1. O-covered W(110) (0.50 ML, threefold sites, 2×1), surface W atom (bonded to 2 O and 10 W; 1.1 Å below the surface's top heavy atom; one of 8 alike): r2SCAN ΔSCF on r2SCAN+rVV10 geometries (remark: its lab check passed, but had no case like this) W 4f7/2 core-electron binding energy (CEBE) from EF on a scale anchored to one measured line 31.77 eV, tungsten 4f7/2 core-electron binding energy shift (ΔCEBE) from the same level in the substrate 0.37 eV, W 4f7/2 XPS shift due to initial-state effects, measured from the substrate's own peak 0.48 eV, relaxation contribution to the W 4f7/2 chemical shift with respect to the substrate peak -0.11 eV